Calculated properties

amorphous InGaZnO4 of low density (5.53 g/cm³), Zn atom (neighbours O at 1.94, 1.99 and 2.02 Å; H at 1.65 Å; nearest metal Zn at 2.92 Å; 1.65 Å from the defect) at interstitial H (charge -1; as H on metal; nearest metals Zn at 1.7 Å, Zn at 1.7 Å, Ga at 3.3 Å, Zn at 3.5 Å and In at 3.7 Å) by LAK on r2SCAN geometries (remark: such values missed their lab check; a learned potential made the glass; usually not the lowest form at this charge) -> nuclear quadrupole coupling constant C_Q of ⁶⁷Zn -10.8 MHz, asymmetry parameter η of the electric field gradient tensor 0.61